EV93 gives Y2Hf2N3(001) (C2/m) (16.4 Å film) a mean density of states in a window of roughly ±0.2 eV centred on E_F of 0.432 states/eV per atom.

N12 predicts that a sheet of Ga2TeS has an electron affinity of 3.90 eV.

MEAM (force field) gives V11Co (Immm) a mean atomic volume of 13.5 Å³/atom.

r²SCAN+rVV10 gives the (010) surface of Sc2PdCuAl4 (Amm2) (10.3 Å film) a γ_surf of 1.89 J/m2.

r²SCAN+rVV10 gives a neutral Sb-on-Ge antisite (6-fold site) in Ge2Sb4STe7 (Cm) (42-atom cell) a mean outward displacement of first-shell atoms from the defect site of 0.071 angstrom and a maximum host-atom displacement Δr_max of 0.142 angstrom.

SCAN+rVV10 predicts that the (100) surface of HfTaSi (P4/nmm) (9.5 Å film) has a work function Φ of 4.31 eV.

PBEsol predicts that Ru2Ni (Cmcm) has a compression modulus of 312 GPa.

HSE06 gives the point defect Ir_Co (site 3 of 3) in CoPd (P3m1) (8.33% Ir) (remark: doubtful: the cell isn't fully relaxed) a mean density of states in a window of roughly ±0.4 eV centred on E_F of 0.322 states/eV per atom, an electron spin polarization in an energy window around E_F of -24.05 %, a net spin magnetisation per cell of 28.24 μ_B and a largest local magnetic moment (spin contribution) of 2.467 μ_B.

PET-MAD-S 1.6 (machine-learned potential) gives Sc3Ga4Ge2(10-10) (P-62m) (11.9 Å film) a γ_surf of 0.91 J/m2.

HISS gives the (10-10) surface of AuBi2Sb (R-3m) (5.0 Å film) a work function Φ of 3.98 eV.

r2SCAN predicts that Y2Ir5P2 (P4/mmm) has a mean density of states in a window of roughly ±0.4 eV centred on E_F of 0.331 states/eV per atom.

EV93 predicts that the point defect Fe_Mo in alpha-MoO3 (Pnma) (12.5% Fe) has a net spin magnetisation per cell of 2 μ_B and a largest local magnetic moment (spin contribution) of 1.525 μ_B.

rVV10 gives the point defect Re_Ge in GeS2 (P4_2/nmc) (1 in 8) (remark: doubtful) a ΔE_sub of 0.94 eV.

HISS predicts that Ba2CaPbTi4O12 (Fmm2) has a hole effective mass (harmonic mean over directions) of 2.207 m_0.

r²SCAN+SOC predicts that Ag5BiTe6(010) (C2/m) (6.2 Å film) (remark: doubtful: it includes the strain energy of another functional's geometry) has a γ_surf of 0.46 J/m2.

r²SCAN+rVV10 gives Ta2WSe4Te2 (P3m1) a unit-cell parameter a of 3.474 angstrom and a c of 20.72 angstrom.

optB88-vdW predicts that WMoSi2C4 (P3m1) has a mean density of states in a window of roughly ±0.2 eV centred on E_F of 0.445 states/eV per atom.

r2SCAN predicts that the point defect As_Te (site 2 of 2) in Cd7S2Se3Te2 (Cm) (1 in 6) has a unit-cell parameter a of 7.511 angstrom, a b-axis lattice constant of 4.337 angstrom, a c of 25.20 angstrom, an avg. dopant–NN distance (4 neighbors) of 2.586 angstrom and a ΔV/V (per-atom volumes) of -1.204 %.

r²SCAN+D3(BJ) gives Cu2ZnSiS3Se(010) (Cm) (3.7 Å film) an ionization potential of 5.75 eV.

PBEsol predicts that the neutral point defect C_i in TaC (P6_3/mmc) (36-atom cell, Ta-rich) has an energy of formation of 2.92 eV.

HSE06 gives the neutral point defect Vac_Hf (site 1 of 3) in Hf5ZrC2N4 (P-3m1) (36-atom cell) a mean density of states in a window of roughly ±0.4 eV centred on E_F of 0.153 states/eV per atom.

PBEsol predicts that Bi2SbTe(10-10) (R-3m) (8.0 Å film) has a work function Φ of 4.33 eV.

MS1 predicts that NbNiAl2(100) (I-4m2) (3.8 Å film) has a work function Φ of 3.94 eV.

optB88-vdW gives a vanadium dopant on a Pd site in B20 PdAl (12.5% V) a mean density of states in a window of roughly ±0.4 eV centred on E_F of 0.381 states/eV per atom, an electron spin polarization in an energy window around E_F of 14.92 %, a net spin magnetisation per cell of 3.011 μ_B and a largest local magnetic moment (spin contribution) of 2.168 μ_B.